GeSiN2O (Cm), neutral Ge vacancy, 30-atom cell by LDA -> net spin magnetic moment per cell 4 μ_B, maximum atom-resolved spin moment 0.395 μ_B
zincblende BeS (F-43m), As_S, x_As = 6.25% by PBEsol (remark: doubtful) -> net spin magnetic moment per cell 0.084 μ_B, maximum atom-resolved spin moment 0.018 μ_B